We ran DFT-HSE06 on wurtzite AlN with C and O substituting for 2.08% and 2.08% of the anions, respectively (fully relaxed Al48CN46O supercell) (remark: this method missed its lab check) and found that its theoretical electronic band gap (counting any defect levels) is 5.06 eV.